First-principles data

When the (Ti_Si + H_i) complex in beta-silicon nitride (charge -1, Cs symmetry, local vibrational mode: the 3rd highest of 8) is calculated with r²SCAN, the isotope shift of the harmonic wavenumber (¹⁵N in place of ¹⁴N at an N 2.12 Å from the defect's H) is -1.7 cm-1. We ran r²SCAN on the (V_Si + H_i) complex in low quartz (silica) (charge +1, C1 symmetry, local vibrational mode: the 3rd highest of 3 found about its light atoms, in a phonon gap) (remark: its lab check passed, but had no case like this; further local modes may be missing; may depend on the cell's size and k-points) and found that its isotope shift of the harmonic wavenumber (D in place of the defect's H) is -18.5 cm-1 and its harmonic H/D wavenumber ratio (D in place of the defect's H) is 1.019. We ran r²SCAN on the (H_i + O_i) complex in IGZO (No. 10) (Ga and Zn ordered in rows, charge +1, C1 symmetry, local vibrational mode: the 3rd highest of 4, shared by the defect's O and H) (remark: its lab check passed, but had no case like this) and found that its isotope shift of the harmonic wavenumber (D in place of the defect's H) is -1.3 cm-1, its harmonic H/D wavenumber ratio (D in place of the defect's H) is 1.001, its isotope shift of the harmonic wavenumber (¹⁸O in place of ¹⁶O at the defect's O) is -16.0 cm-1 and its isotope shift of the harmonic wavenumber (¹⁸O in place of ¹⁶O at an O 1.45 Å from the defect's O) is -33.8 cm-1. We ran r²SCAN on the C_O defect in beta-gallium oxide (charge +4, at a 4-fold site of Ga and a 3-fold site of O, C1 symmetry, local vibrational mode: the highest of 3 found about its light atoms) (remark: its lab check passed, but had no case like this; further local modes may be missing) and found that its isotope shift of the harmonic wavenumber (¹³C in place of ¹²C at the defect's C) is -41.5 cm-1 and its isotope shift of the harmonic wavenumber (¹⁸O in place of ¹⁶O at an O 1.28 Å from the defect's C) is -12.5 cm-1. We ran r²SCAN on the Si_Hf defect in monoclinic hafnium oxide (No. 14) (charge 0, C1 symmetry, local vibrational mode: the highest of 2, mainly a stretch of O-Si) (remark: its lab check passed, but had no case like this) and found that its isotope shift of the harmonic wavenumber (³⁰Si in place of ²⁸Si at the defect's Si) is -5.1 cm-1 and its isotope shift of the harmonic wavenumber (¹⁸O in place of ¹⁶O at an O 1.64 Å from the defect's Si) is -38.9 cm-1. When the (Al_In + C_O) complex in bixbyite indium oxide (No. 206) (charge +2, C1 symmetry, local vibrational mode: the 2nd highest of 7, an asymmetric O-C-O stretch) is calculated with r²SCAN (remark: its lab check passed, but had no case like this; the structure may be metastable in r2SCAN), the isotope shift of the harmonic wavenumber (¹³C in place of ¹²C at the defect's C) is -36.2 cm-1. We ran r²SCAN on the (As_Te + H_i) complex in cadmium telluride (charge 0, C3v symmetry, local vibrational mode: the 3rd highest of 3, mostly of atoms other than the defect's H, 2-fold degenerate) and found that its isotope shift of the harmonic wavenumber (D in place of the defect's H) is -2.8 cm-1 and its harmonic H/D wavenumber ratio (D in place of the defect's H) is 1.014. We ran r²SCAN on C on O's site next to Si on Hf's site in HfZrO4 (Pc) (polar orthorhombic phase, Hf and Zr in alternate (001) planes, charge +4, at a 4-fold site of O, C1 symmetry, local vibrational mode: the 3rd highest of 5, mainly a stretch of O-Si) (remark: its lab check passed, but had no case like this) and found that its isotope shift of the harmonic wavenumber (³⁰Si in place of ²⁸Si at the defect's Si) is -9.5 cm-1 and its isotope shift of the harmonic wavenumber (¹⁸O in place of ¹⁶O at an O 1.66 Å from the defect's Si) is -33.4 cm-1. When interstitial C in 4H-SiC (P63mc) (4H polytype, charge 0, Cs symmetry, local vibrational mode: the highest of 4, mainly a stretch of C-C) is calculated with r²SCAN (remark: the ground state's spin is unsure), the isotope shift of the harmonic wavenumber (¹³C in place of ¹²C at the defect's C) is -27.1 cm-1 and the isotope shift of the harmonic wavenumber (¹³C in place of ¹²C at a C 1.36 Å from the defect's C) is -29.5 cm-1. We ran r²SCAN on the (N_i + N_i) complex in gallium nitride (charge +2, Cs symmetry, local vibrational mode: the 6th highest of 8 found about its light atoms, mostly of atoms other than the defect's N and N, in a phonon gap) (remark: its lab check passed, but had no case like this; the defect has a further local mode, which wasn't calculated) and found that its isotope shift of the harmonic wavenumber (¹⁵N in place of ¹⁴N at both of the defect's N) is -1.6 cm-1. We ran r²SCAN on the (S_O + Sn_Zn) complex in zinc oxide (charge +2, C3v symmetry, local vibrational mode: the 2nd highest of 2 found about its light atoms, 2-fold degenerate, in a phonon gap) (remark: its lab check passed, but had no case like this; further local modes may be missing) and found that its isotope shift of the harmonic wavenumber (³⁴S in place of ³²S at the defect's S) is -7.3 cm-1. We ran r²SCAN on the (N_Se + Nb_W) complex in 2H-tungsten diselenide (2H polytype, at the measured lattice, charge 0, Cs symmetry, local vibrational mode: the 2nd highest of 3, mainly a stretch of Nb-N) and found that its isotope shift of the harmonic wavenumber (¹⁵N in place of ¹⁴N at the defect's N) is -18.3 cm-1. When the (N_S + Ta_Mo) complex in 2H-molybdenum disulfide (2H polytype, at the measured lattice, charge 0, Cs symmetry, local vibrational mode: the highest of 4, mainly a stretch of Ta-N) is calculated with r²SCAN, the isotope shift of the harmonic wavenumber (¹⁵N in place of ¹⁴N at the defect's N) is -19.4 cm-1. When the (C_Si + N_i) complex in silicon (charge 0, C1 symmetry, local vibrational mode: the 2nd highest of 5) is calculated with r²SCAN, the isotope shift of the harmonic wavenumber (¹⁵N in place of ¹⁴N at the defect's N) is -18.7 cm-1. When the (B_Mg + B_Mg) complex in magnesium oxide (charge 0, C2 symmetry, local vibrational mode: the highest of 6, shared by the defect's B and B) is calculated with r²SCAN (remark: its lab check passed, but had no case like this; the structure may be metastable in r2SCAN), the isotope shift of the harmonic wavenumber (¹⁰B in place of ¹¹B at both of the defect's B) is 63.0 cm-1. We ran r²SCAN on the C_Al defect in alpha-alumina (charge +3, C1 but nearly C3 symmetry, local vibrational mode: the highest of 3) (remark: its lab check passed, but had no case like this) and found that its isotope shift of the harmonic wavenumber (¹³C in place of ¹²C at the defect's C) is -40.9 cm-1. When the H_i defect in 2H-tungsten disulfide (2H polytype, at the measured lattice, charge -1, Cs symmetry, local vibrational mode: the 3rd highest of 4, a bend or wag of H across its bond to S) is calculated with r²SCAN, the isotope shift of the harmonic wavenumber (D in place of the defect's H) is -196.3 cm-1, the harmonic H/D wavenumber ratio (D in place of the defect's H) is 1.386 and the isotope shift of the harmonic wavenumber (³⁴S in place of ³²S at an S 1.48 Å from the defect's H) is -0.5 cm-1. We ran r²SCAN on the (Y_Zr + H_i) complex in monoclinic zirconia (charge 0, C1 symmetry, local vibrational mode: the 2nd highest of 2, a bend or wag of H across its bond to O) and found that its isotope shift of the harmonic wavenumber (¹⁸O in place of ¹⁶O at an O 0.97 Å from the defect's H) is -3.2 cm-1. We ran r²SCAN on the (Si_As + H_i) complex in gallium arsenide (charge 0, nearly C3v symmetry, local vibrational mode: the 3rd highest of 6, mainly a stretch of Ga-Si) and found that its isotope shift of the harmonic wavenumber (D in place of the defect's H) is -1.5 cm-1, its harmonic H/D wavenumber ratio (D in place of the defect's H) is 1.004 and its isotope shift of the harmonic wavenumber (³⁰Si in place of ²⁸Si at the defect's Si) is -10.7 cm-1. We ran r²SCAN on interstitial B in zinc-blende SiGe (F-43m) (an ordered alloy, charge +1, C3v symmetry, local vibrational mode: the 3rd highest of 3 found about its light atoms, mostly of atoms other than the defect's B, 2-fold degenerate, in a phonon gap) (remark: its lab check passed, but had no case like this; the structure may be metastable in r2SCAN; further local modes may be missing) and found that its isotope shift of the harmonic wavenumber (¹⁰B in place of ¹¹B at the defect's B) is 0.6 cm-1. We ran r²SCAN on the C_i defect in aluminum nitride (charge 0, Cs symmetry, local vibrational mode: the only one, mainly a stretch of N-C) (remark: the ground state's spin is unsure) and found that its isotope shift of the harmonic wavenumber (¹³C in place of ¹²C at the defect's C) is -29.1 cm-1 and its isotope shift of the harmonic wavenumber (¹⁵N in place of ¹⁴N at an N 1.31 Å from the defect's C) is -25.9 cm-1.